Calculated properties

Calculations on Sn2Zr2Y3Sb (Cmcm) with linear response in LDA yield a maximum Stoner factor of 0.54.